DFT results

| formula | case | theory | remark | activation barrier (from the adsorbed state) [eV] | transition-state energy (relative to the separated reactants) [eV] | reverse barrier [eV] |
|---|---|---|---|---|---|---|
| amorphous SiO$_2$ with 1.4 × 10¹⁴ free OH groups/cm² | etch step (*O)2Si(OH)2 + H2O(g) → (*O)Si(OH)3 + *OH (H2O breaking the Si-O back bond; once the site has reacted with 1 H2O), at the silicon atom originally bound to oxygen at 1.61, 1.63, 1.63 and 1.64 Å, with the 1.61 Å bond being cleaved, 1.45 nm² slab model | rev-vdW-DF2//r²SCAN+rVV10 | r2SCAN+rVV10 missed its lab check on barriers; one patch of a glass that a learned potential made; one site of one small amorphous model; the surface is metastable, as it has a lower form | 1.52 | 0.83 | 1.22 |